Within AM05, SiC (space group R$\bar{3}$m, rhombohedral) (+0.8% uniaxial strain along [11-20]) is found to have a min. optical phonon freq. at Γ (imag. as negative) of 192.6 cm^-1.